LAK on r2SCAN geometries gives an O atom (bonded to 1 In and 3 Zn; 3.86 Å from the defect) at interstitial H (charge -1; as a hydroxyl; nearest metals Zn at 2.4 Å, In at 2.5 Å, Zn at 2.5 Å, Zn at 2.9 Å and Ga at 3.1 Å) in a-InGaZnO4 at a low density of 4.75 g/cm³ (remark: such values missed their lab check; a learned potential made the glass; metals trap two of the electrons, and in HSE06 such forms are almost never as stable as charge +1) an electric quadrupole coupling constant C_Q of the O-17 nucleus of -3.38 MHz.